First-principles data

When MgTiIrGa in F-43m is calculated with DFT (PBEsol), the hole mass (harmonic mean over directions) is 0.707 m_e, the shear modulus (Hill average) is 60.87 GPa, the Young's modulus (Hill average) is 162.2 GPa, the elastic constant C11 is 190.9 GPa and the elastic constant C12 is 146.5 GPa. We ran r2SCAN meta-GGA on MgAgAl₄ in C2/m and found that its density of states within about 0.2 eV of the Fermi level is 0.347 states/eV per atom. We ran r2SCAN meta-GGA on Pb₄HgZnTe₆ in P3m1 and found that its computed smallest direct gap is 0.877 eV. We ran MACE-MPA-0 (machine-learned potential) on MoAu5 in Cmmm (remark: not the ground state) and found that its lowest optical phonon at the zone centre (negative if imaginary) is 62.61 cm⁻¹.